{"formula": "cubic Nb", "sg": "Im-3m, No. 229", "case": "Al substituting for Nb at the unstable stacking fault for 1/2[1-11] slip on (110)", "xc": "RPBE on r2SCAN geometries", "remark": "not checked against measurements", "ΔE_seg (site adjacent to the fault plane, nearest position, negative = segregation favored) [eV]": -0.018}
{"formula": "Ru", "sg": "P63/mmc", "case": "Pd on Ru's site at the I1 stacking fault on (0001)", "xc": "PBEsol on r2SCAN geometries", "remark": "not checked against measurements; the reference site may not be converged", "ΔE_seg (site adjacent to the fault plane, nearest position, negative = segregation favored) [eV]": -0.269}
{"formula": "hexagonal SiC", "sg": "P6_3mc, No. 186", "case": "substitutional Hf on the Si site at the (4,1) stacking fault on the (0001) plane, 4H polytype, Zhdanov notation read towards the Si face, charge state 0", "xc": "PBEsol on rescaled r2SCAN geometries (VASP)", "remark": "not checked against measurements", "segregation energy E_seg from a cubic site in the bulk to the site nearest the stacking-fault plane (negative values indicate attraction) [eV]": 0.165, "segregation energy E_seg from the bulk cubic (k) site to the most favourable site near the fault (negative for binding) [eV]": 0.009}
{"formula": "Hf in place of one Si atom 0.6 Å below the Co/Si-terminated CoSi(100) surface", "xc": "BEEF-vdW on rescaled rev-vdW-DF2 geometries", "remark": "the same calculation in rev-vdW-DF2 missed its lab check on pure metals", "segregation energy E_seg with respect to the same type of site at a depth of 4.4 Å (negative if this site is favoured) [eV]": -0.80}
{"formula": "cubic Ir", "sg": "Fm-3m, No. 225", "case": "Ti substituting for Ir at the unstable stacking fault for 1/6[11-2] slip on (111)", "xc": "r2SCAN", "remark": "not checked against measurements", "ΔE_seg (site adjacent to the fault plane, nearest position, negative = segregation favored) [eV]": 0.012, "ΔE_seg (most favorable site near the fault, negative = segregation favored) [eV]": -0.171, "Δγ per 1% of sites (dilute random solution estimate) [mJ/m²]": -5.7}
{"formula": "AlAs", "sg": "F-43m", "case": "Zr on Al's site at the antiphase boundary on (110), after sliding sideways from the ideal structure, charge +1", "xc": "HSE06 on r2SCAN geometries", "remark": "not checked against measurements", "ΔE_seg (site adjacent to the fault plane, nearest position, negative = segregation favored) [eV]": 0.356, "ΔE_seg (most favorable site near the fault, negative = segregation favored) [eV]": -0.109}
{"formula": "RuAl", "sg": "Pm-3m", "case": "Ta on Al's site at the antiphase boundary on (112), with a shift of 1/2[11-1], after sliding sideways from the ideal structure", "xc": "r2SCAN", "remark": "not checked against measurements; may be too low, as whole planes slid", "ΔE_seg (site adjacent to the fault plane, nearest position, negative = segregation favored) [eV]": 0.502, "ΔE_seg (most favorable site near the fault, negative = segregation favored) [eV]": 0.261}
{"formula": "Al(111) with one Al atom 2.4 Å below the surface replaced by Co", "xc": "rev-vdW-DF2", "remark": "this method missed its lab check on pure metals; a lower magnetic state may have been missed; reference state: a lower magnetic state may have been missed", "segregation energy E_seg with respect to the same type of site at a depth of 4.7 Å (negative if this site is favoured) [eV]": 0.13}
{"formula": "cubic AlSb", "sg": "F-43m, No. 216", "case": "substitutional Si on the Sb site at the (111) intrinsic stacking fault, defect charge of -1", "xc": "HSE06 on r2SCAN geometries (VASP)", "remark": "not checked against measurements; uncertain by about 0.005 eV from the potential step across the fault", "dopant segregation energy at the site closest to the fault plane, taken from the side of the polar fault with the lower dopant energy, negative values meaning segregation is favored [eV]": 0.030, "dopant segregation energy at the most favorable site near the fault, taken from the side of the polar fault with the lower dopant energy, negative values meaning segregation is favored [eV]": 0.007}
{"formula": "cubic Cu", "sg": "Fm-3m, No. 225", "case": "substitutional Si on the Cu site at the (111) intrinsic stacking fault", "xc": "PBEsol on r2SCAN geometries", "remark": "not checked against measurements", "ΔE_seg (site adjacent to the fault plane, nearest position, negative = segregation favored) [eV]": -0.108}
{"formula": "cubic Ag", "sg": "Fm-3m, No. 225", "case": "substitutional Al on the Ag site at the (111) intrinsic stacking fault", "xc": "PBEsol on rescaled r2SCAN geometries (VASP)", "remark": "not checked against measurements", "ΔE_seg (site adjacent to the fault plane, nearest position, negative = segregation favored) [eV]": -0.035}
{"formula": "hexagonal InN", "sg": "P6_3mc, No. 186", "case": "substitutional Si solute on the N site at the (0001) deformation fault (I2), defect charge of -1", "xc": "HSE06 on r2SCAN geometries", "remark": "not checked against measurements", "dopant segregation energy at the site closest to the fault plane, taken from the side of the polar fault with the lower dopant energy, negative values meaning segregation is favored [eV]": -0.102}